Calculated properties

Ca2Mg5As3N2 (No. 139), neutral Mg-site vacancy (V(Mg)) (site 2 of 2), 24-atom simulation cell
functional: HSE06
electronic DOS in a window of about ±0.4 eV centered on the Fermi energy: 0.546 states/eV per atom

ZrNi2Si2 (No. 139), Sn-on-Si substitution (Sn(Si)), site fraction 1/10
functional: r2SCAN+rVV10+SOC
electronic DOS in a window of about ±0.4 eV centered on the Fermi energy: 0.570 states/eV per atom